Simulation summary

[rev-vdW-DF2] N2H4 on Ru(0001)-(1×1)-H with H in fcc hollow sites, not dissociated, surface concentration 0.99E14 cm-2 (remark: not checked against measurements): adsorption energy, negative when adsorption is favourable = -0.59 eV
[r2SCAN+rVV10] ZrCp(NMe2)3 adsorbed on Ge(100)-(2×1), with one Cl on each dimer atom, not dissociated, surface concentration 0.78E14 cm-2 (remark: not checked against measurements; the gap nearly closes, so it's sensitive to the cell and method; at best metastable, as a reacted form is lower in r2SCAN+rVV10): adsorption energy, negative when adsorption is favourable = -0.67 eV
[optB88-vdW//rev-vdW-DF2] O2 adsorbed on the W(110) surface (remark: the same calculation in rev-vdW-DF2 missed its lab check; some starts fell apart, so it may be short-lived): surface binding energy of the adsorbate, Eb (negative if bound) = -1.65 eV, ΔE_form (ref. H2O(g) and H2(g)) = 3.12 eV
[r2SCAN+rVV10] CoCp(CO)2 adsorbed on bare Ir(111), not dissociated, surface concentration 0.98E14 cm-2 (remark: this method missed its lab check; partly dissociated, with a bond stretched by over 18%; at best metastable, as a reacted form is lower in r2SCAN+rVV10): adsorption energy, negative when adsorption is favourable = -2.91 eV